Simulation summary

gas-phase dissociation Sb(SiMe3)3⁻ → Sb(SiMe3)2 + SiMe3⁻ by ωB97M-V//ωB97X-D3(BJ) (remark: not checked against measurements; the ion is at best metastable) → dissociation energy (T = 0 K) 1.41 eV
Si dangling bond with two Ge back bonds and one O back bond near the interface between a HfO2/SiO2 stack and Si0.75Ge0.25(001) strained to the Si lattice constant, 0.4 Å into the Si0.75Ge0.25 from interface 4, the lower (001) face of Si0.75Ge0.25 against SiO2, total charge 0, reaction: Si-H + H′2 → Si-H′ + HH′ by r2SCAN+rVV10 + transition-state theory with a kT/h prefactor (remark: one path at one site in one model; the reactants have a lower arrangement; the same calculation in HSE06 missed its lab check) → log10 kf (kf in s⁻¹, ZPE-corrected) at 125 °C -7.4, log10 kf (kf in s⁻¹, ZPE-corrected) at 400 °C 1.1
pair of neutral As and Ba atoms in vacuum, lowest-energy state found, with respect to the isolated atoms by scalar-relativistic r2SCAN (remark: not checked against measurements) → two-body interaction energy at 0.3 Å separation 10709.2 eV, two-body interaction energy at 0.35 Å separation 7277.6 eV, two-body interaction energy at 0.4 Å separation 5033.8 eV, two-body interaction energy at 0.45 Å separation 3544.4 eV, two-body interaction energy at 0.5 Å separation 2583.9 eV, two-body interaction energy at 0.6 Å separation 1473.5 eV
TiN(111) with a complete O monolayer at the would-be N positions and 1/3 ML of H bound to O, F atom (in F4S, which has no bond to the surface; bonded to S; accepting an H bond from O; one of 2 alike) of reacted SF6 (split into F4S (with no bond to the surface) and 2 × F (on Ti)), adsorbed at an areal density of 1.08/nm² by RPBE ΔSCF on r2SCAN+rVV10 geometries (remark: not checked against measurements; an idealized termination; other products may be lower; a charge-transfer final state, so the main line may lie higher) → F 1s BE shift (after adding the work function of the surface without adsorbates, reference: F attached to S in SF6 vapor) -5.89 eV
a-HfO2 surface, F surface density 6.7 nm⁻², reaction Hf* + 4 F* + 4 Al(CH3)3(g) → Hf vacancy + Hf(CH3)4(g) + 4 AlF(CH3)2(g) at a top Hf atom (originally bonded to 5 F and 1 O), surface area of 1.19 nm² per cell by r2SCAN+rVV10 (remark: this method missed its lab check on which materials etch; one patch of a glass that a learned potential made; the surface is metastable, as it has a lower form) → energy change of the overall reaction per etched atom 5.49 eV
gaseous Al(C5Me5), name: (pentamethylcyclopentadienyl)aluminium by ωB97M-V//ωB97X-D3(BJ) → cation relaxation energy (E_relaxed − E_neutral geometry) -0.34 eV
amorphous SiO2 with 4.1 OH/nm², reaction O-H* + Hf(NEtMe)4 → O-Hf(NEtMe)3* + HNEtMe (Hf(NEtMe)4 = tetrakis(ethylmethylamido)hafnium) at a full inhibitor layer of acetic acid (bound by AcOH + OH* → C2H3O2* + H2O; 3.4 per nm²), 10 Pa gas pressure, 1.45 nm² cell by transition-state theory on ωB97M-V//r2SCAN+rVV10 (remark: not checked against measurements; from a constrained structure, not a true saddle; one patch of a glass that a learned potential made; the slab has a lower form; with estimated vibrations) → log10 of the net turnover frequency in s⁻¹ at 150 °C, neglecting competing reactions -2.6, log10 of the net turnover frequency in s⁻¹ at 250 °C, neglecting competing reactions -3.6, log10 of the net turnover frequency in s⁻¹ at 350 °C, neglecting competing reactions -4.3
zinc oxide (ZnO) (space group No. 186), (0001) intrinsic stacking fault of type I2 with an Na interstitial, charge state +1 by r2SCAN meta-GGA → Bader charge on Na at the most stable fault site 0.82 e, nearest-neighbor distance of Na at the most stable fault site 2.224 angstrom, Bader charge on Na in the bulk-like region far from the fault 0.82 e, dNN(Na) far from the fault 2.151 angstrom
(100) HfF4, reaction Hf* + 4 F* + SiI4(g) → Hf vacancy + HfF3I(g) + SiFI3(g) at a top Hf atom (originally bonded to 6 F), surface area of 1.52 nm² per cell by RPBE//r2SCAN+rVV10 (remark: r2SCAN+rVV10 missed its lab check on which materials etch) → energy change of the overall reaction per etched atom 0.67 eV
CaCu5-type LaCu5 by TASK (remark: not checked against measurements) → ballistic conductance per unit area across the (0001) plane 0.933 ×10¹⁵ S/m², ballistic conductance per unit area across the (10-10) plane 0.584 ×10¹⁵ S/m², ballistic conductance per unit area across the (11-20) plane 0.601 ×10¹⁵ S/m², ballistic conductance per unit area across the (10-11) plane 0.855 ×10¹⁵ S/m², ballistic conductance per area, mean over all planes 0.752 ×10¹⁵ S/m²
GeSi3 (space group P-4m2), As on Ge's site, an ordered alloy by r2SCAN with HSE06 band edges (remark: may be too deep; only probably shallow; this method missed its lab check) → transition level ε(+1/0) measured from the VBM 0.89 eV, transition level ε(+1/0) measured down from the CBM 0.04 eV
gas-phase ion-pair formation e⁻ + Ta(NtBu)Br2 → Ta(NtBu)Br⁺ + Br⁻ + e⁻ by r2SCAN-D4//ωB97X-D3(BJ) (remark: not checked against measurements) → minimum energy thermochemically required for the reaction at 0 K 8.20 eV
titanium monosilicide (TiSi) (space group No. 62), self-supporting film (orientation (010), thickness 0.54 nm), number of atomic layers N = 3 by RPBE on rescaled r2SCAN geometries → DOS at EF 0.400 states/(eV atom)
Zr(OH)2⁺ + O + 2e⁻ channel in electron ionization of gaseous ZrO(OH)2 by B2GP-PLYP-D3(BJ)//ωB97X-D3(BJ) (remark: not checked against measurements) → minimum energy thermochemically required for the reaction at 0 K 13.71 eV
model native oxide of Mo: a-MoO3, 4.1 OH nm⁻², reaction MoF6 → MoF5* + F* (with one of the surface's OH pulled off it and onto the Mo, so that the unit has no bond to the surface), 10 Pa gas pressure, 1.46 nm² cell by transition-state theory on HSE06-D3(BJ)//r2SCAN+rVV10 (remark: r2SCAN+rVV10 missed its lab check on sticking probabilities; a product has no bond to the surface, and might desorb; from a constrained structure, not a true saddle; one patch of a glass that a learned potential made; with estimated vibrations) → log10 of the backward rate constant (s⁻¹) at 250 °C 4.1
amorphous In-Zn oxide (In:Zn = 1:1), In atom (bonded to 5 O; 3.78 Å from the defect) at interstitial H (charge +1; as a hydroxyl; nearest metals Zn at 2.5 Å, Zn at 2.6 Å, Zn at 2.6 Å, Zn at 2.7 Å and Zn at 2.7 Å) by LAK on r2SCAN geometries (remark: such values missed their lab check, which had only other elements; a learned potential made the glass; the structure isn't a minimum in HSE06; includes a lasting rearrangement of the glass) → ¹¹⁵In quadrupolar coupling constant C_Q -250 MHz
amorphous In-Ga-Zn-O (In:Ga:Zn = 5:1:3), Zn atom (bonded to 4 O; 2.38 Å from the defect) at interstitial H (charge -1; as H on metal; nearest metals In at 2.0 Å, In at 2.0 Å, Zn at 2.4 Å, Zn at 2.8 Å and In at 3.6 Å) by HSE06 on r2SCAN geometries (remark: such values missed their lab check; a learned potential made the glass; usually not the lowest form at this charge) → C_Q (e²qQ/h) of ⁶⁷Zn 16.6 MHz
MgO (space group Fm-3m), Zr on Mg's site, charge +2, no free-carrier scattering, 1e20 defects/cm³ by HSE06 (partly with r2SCAN force constants) + T-matrix and Boltzmann transport (remark: the same calculation in r2SCAN missed its lab check on dopants that give free carriers; the defect's scattering is probably a little low) → mean phonon relaxation rate due to defect scattering at 2 THz 0.69 ns⁻¹, mean phonon relaxation rate due to defect scattering at 3 THz 4.4 ns⁻¹, mean phonon relaxation rate due to defect scattering at 4 THz 28 ns⁻¹, mean phonon relaxation rate due to defect scattering at 6 THz 180 ns⁻¹, mean phonon relaxation rate due to defect scattering at 8 THz 110 ns⁻¹, mean phonon relaxation rate due to defect scattering at 12 THz 200 ns⁻¹
one Mo atom on free-standing pristine monolayer 1H-MoS2 by rev-vdW-DF2 on r2SCAN+rVV10 geometries (remark: not checked against measurements; the saddle is unconfirmed; assumes that the spin changes freely; a lower state that displaces an atom of the sheet isn't counted) → activation energy for penetration of the sheet from its lowest-energy site 2.63 eV
fluorite-type niobium dihydride by optB88-vdW//rev-vdW-DF2 (remark: not checked against measurements) → enthalpy of formation at 298 K from solid Nb and H2 gas at 1 bar (harmonic approximation) -0.211 eV atom⁻¹
amorphous oxide of In and Zn in the atomic ratio 1:2, Zn atom (neighbours O at 1.96, 2.04, 2.08 and 2.09 Å; H at 1.73 Å; nearest metal Zn at 2.60 Å; 1.73 Å from the defect) at interstitial H (charge -1; as H on metal; nearest metals Zn at 1.7 Å, Zn at 1.7 Å, Zn at 1.8 Å, Zn at 2.8 Å and In at 3.2 Å) by HSE06 on r2SCAN geometries (remark: such values missed their lab check; a learned potential made the glass; it may ionize in a larger cell; usually not the lowest form at this charge) → C_Q (e²qQ/h) of ⁶⁷Zn 19.4 MHz, quadrupolar asymmetry 0.88
ruthenium (Ru) (space group No. 194), W replacing Ru at the I1 fault, (0001) plane, by r2SCAN meta-GGA → QTAIM charge of W in the site adjacent to the fault plane 0.87 e, nearest-neighbor distance of W on the site nearest the fault plane 2.681 angstrom, Bader charge on W in the bulk-like region far from the fault 0.91 e, dNN(W) far from the fault 2.647 angstrom, relaxation volume Ω_rel in the bulk-like region distant from the fault 2.3 Å³
corundum (alumina), chromium-on-aluminum substitution, spin magnetic moments of 1 and 2 μB in charge states +2 and +1, respectively by r2SCAN + one-dimensional multiphonon theory with HSE06 coupling (remark: such values missed their lab check badly, and real capture can be far faster) → σp(T = 300 K) for direct multiphonon capture of a hole at a defect of charge +1 5.8e-23 cm²
Lu-doped m-Hf0.5Zr0.5O2 (P21/c), 12.5 cat% Lu, with 3.12% compensating O vacancies, unstressed, disorder represented by a single Hf14Zr14Lu4O62 quasirandom cell by r2SCAN+rVV10 → Q_Bader(Lu), mean 2.21 e, Q_Bader(Hf), mean 2.71 e, Q_Bader(Zr), mean 2.67 e, Q_Bader(O), mean -1.36 e
gaseous NH2F, name: fluoroamine by PBE0-D3(BJ)//ωB97X-D3(BJ) → vertical ionization energy 11.37 eV
SiH3(NMe2) adsorbed on AlN(0001), with NH2 on three in four of the top Al atoms and NH3 on the rest, coverage 1.00 per nm², intact by HSE06-D3//r2SCAN+rVV10 (remark: not checked against measurements; the slab has an unscreened polarization field) → E_slab+ads − E_slab − E_ads,free -0.53 eV
pair of neutral K and Hg atoms in vacuum, lowest-energy state found, separate α and β spatial orbitals by scalar-relativistic r2SCAN → expectation value of the total spin-squared operator S² at r = 0.3 Å 0.75, expectation value of the total spin-squared operator S² at r = 0.35 Å 0.75, expectation value of the total spin-squared operator S² at r = 0.4 Å 0.75, expectation value of the total spin-squared operator S² at r = 0.45 Å 0.76, expectation value of the total spin-squared operator S² at r = 0.5 Å 3.76, expectation value of the total spin-squared operator S² at r = 0.6 Å 3.75
interfacial oxygen interstitial in coincidence-matched NiSi2(111)/3C-SiC(111) with Si termination on both slabs, interfacial solute density of one atom per 1.13 nm², 9:13 surface cells in coincidence at 13.9°, SiC side strained by 2.9% and 2.9% by RPBE (remark: the same calculation in r2SCAN missed its lab check; an idealized interface, with no sites tried inside the SiC; the conductor would break within itself first) → solute-induced change in the work of separation per solute atom in the Rice-Wang model, solute on the NiSi2 side after fracture (negative = embrittling) 0.63 eV
low-density amorphous InGaZnO4 (4.75 g/cm³), Zn atom (bonded to 3 O; 3.97 Å from the defect) at an O vacancy holding one H (charge +1; as H on metal; the missing O was bonded to 2 Ga and 1 Zn; nearest metals Zn at 2.0 Å, Ga at 2.5 Å, Ga at 3.3 Å, In at 3.6 Å and In at 3.7 Å) by r2SCAN meta-GGA (remark: not checked against measurements; a learned potential made the glass; includes a lasting rearrangement of the glass; without the cell's charged background, about 0.2 eV higher per unit of positive charge; with the core hole its sign may differ) → initial-state Zn 1s core-level binding energy shift relative to the Zn average in the defect-free film 0.48 eV, ΔEB(Zn 1s, initial state) with respect to the same site in the defect-free cell 0.05 eV
adatom of O on free-standing puckered monolayer GeS by r2SCAN+rVV10 (remark: the same atoms are lower as another defect; one charge is never the lowest in HSE06 (negative U); such values missed their lab check) → transition level ε(0/−1) measured from the VBM 1.97 eV, transition level ε(0/−1) measured down from the CBM 0.01 eV, (0/-1) charge transition level relative to the vacuum level -3.36 eV
amorphous In-Ga-Zn-O (In:Ga:Zn = 5:1:6), 12 O atoms (those within 4 Å of the defect) at interstitial H (charge -1; as H on metal; nearest metals Zn at 1.7 Å, Zn at 1.7 Å, Zn at 1.8 Å, In at 2.9 Å and Zn at 3.3 Å) by r2SCAN meta-GGA (remark: not checked against measurements; a learned potential made the glass; usually not the lowest form at this charge; includes a lasting rearrangement of the glass; without the cell's charged background, about 0.2 eV higher per unit of positive charge) → average initial-state O 1s core-level binding energy shift relative to the same atoms in the defect-free structure -0.10 eV
bare tungsten(110) versus amorphous SiO2, OH coverage 4.1 nm⁻², initial uptake of (cyclopentadienyl)trimethoxohafnium after the inhibitor (dimethylamino)trimethylsilane (100 Pa; a layer with a one-molecule gap in each cell wherever it stays), p_precursor = 10 Pa by transition-state theory on optB88-vdW//r2SCAN+rVV10 (no better than guessing on published processes) (remark: r2SCAN+rVV10 missed its lab check on sticking probabilities; first steps on ideal surfaces, not a film's selectivity; one patch of a glass that a learned potential made; the slab has a lower form; this approach missed its lab check on selectivity; uptake on SiO2 is rough; uptake on W(110) may be too high) → lg of the substrate-to-substrate uptake rate ratio, W(110) divided by SiO2, T = 150 °C 0.1, lg of the substrate-to-substrate uptake rate ratio, W(110) divided by SiO2, T = 250 °C 1.4